{"compound": "bare Ir(111) slab", "system": "surface Ir atom (bonded to H and 9 Ir, and to As of the adsorbate; 0.1 Å above the adsorbate-free surface's top heavy atom; one of 2 alike) beside reacted AsH3 (split into As (on Ir) and 3 × H (on Ir)), areal coverage of 0.98 per square nanometer", "method": "RPBE ΔSCF on r2SCAN+rVV10 geometries", "remark": "its lab check passed, but had no case like this; other products may be lower", "core-level Ir 4f7/2 binding energy (from the Fermi level, calibrated to one measured line) [eV]": 60.51, "core-level Ir 4f7/2 binding-energy shift (relative to the substrate's own line) [eV]": -0.30}